DFT results

epsilon-NiIn (P6/mmm) / r2SCAN meta-GGA / 298 K rms displacement ⟨u_c²⟩^(1/2) of nickel atoms 0.075 Å / rms vibrational amplitude of nickel in a direction perpendicular to c at 298 K 0.079 Å / 298 K rms displacement ⟨u_c²⟩^(1/2) of indium atoms 0.087 Å / rms vibrational amplitude of indium in a direction perpendicular to c at 298 K 0.086 Å